DFT results

We ran LAK with a full core hole on r2SCAN geometries on an O atom (neighbours Ga at 1.83 Å (which has 4 O), Ga at 1.87 Å (4 O), Zn at 2.06 Å (4 O)) in low-density amorphous InGaZnO4 (4.75 g/cm³) (defect-free, quenched sample 5, 1 eV broadening, energy scale calibrated to ZnO's measured peak) (remark: not checked against measurements; a learned potential made the glass) and found that its maximum cross-section σ_max of the 1st of 2 O K-edge absorption peaks is 1.18 Mb and its cross section at the 2nd of 2 maxima in the O K-edge NEXAFS is 0.60 Mb.
We ran r2SCAN with a full core hole on an O atom (neighbours Ga at 1.88 Å (which has 4 O), Ga at 1.95 Å (4 O), In at 2.19 Å (6 O), In at 2.58 Å (6 O)) in amorphous In-Ga-Zn oxide (In:Ga:Zn = 1:4:1) (defect-free, quenched sample 7, 1 eV broadening, energy scale calibrated to ZnO's measured peak) (remark: not checked against measurements; a learned potential made the glass) and found that its maximum cross-section σ_max of the 1st of 2 O K-edge absorption peaks is 1.68 Mb and its cross section at the 2nd of 2 maxima in the O K-edge NEXAFS is 0.88 Mb.